As2 Cu2 Mn1 O8 Zn1 (C2/m, monoclinic), start: HSE06; spin-polarised G0W0 from HSE06 (with r2SCAN+U's spin-orbit coupling added); SOC-corrected G₀W₀ bandgap (HSE06 starting point): 1.99 eV; conduction-band-edge exchange splitting ΔE_ex (G₀W₀/HSE06 + SOC): 0.00 eV; onset of unoccupied d states measured from E_C (G0W0+SOC, HSE06 starting point): 3.45 eV
BiIrS3 (Pnma); r2SCAN+rVV10; E_f: -0.5 eV/atom
manganese telluride (P4/nmm, tetragonal); PBEsol with ACBN0's U's; site-averaged ACBN0 Hubbard correction U for the p manifold of the anion with the highest electronegativity: 3.2 eV
LaNi2Rh5B2 (Cmmm); PBEsol; average volume per atom: 13 Å3/atom
Li1 N2 Sb1 (R-3m, rhombohedral); diffusion Monte Carlo on cohesion (with LDA's fixed nodes, against r2SCAN); cohesive energy correction ΔE_coh from diffusion quantum Monte Carlo: 0.12 eV/atom
Fr1 Hg1 Sb1 (P63/mmc, hexagonal); r2SCAN+rVV10; D_calc: 7.42 g/cm^3; energy above the convex hull of competing phases: -50 meV atom⁻¹; DOS at E_F: 0.03 per eV per atom
Pb1 Sn2 (C2/m, monoclinic), (011) face; r2SCAN; surface formation energy: 0.5 J/m2
H2 Hf3 Mg2 N8 Ta2 (Fmmm, orthorhombic); r2SCAN; calculated VBM–CBM gap: 0.0 eV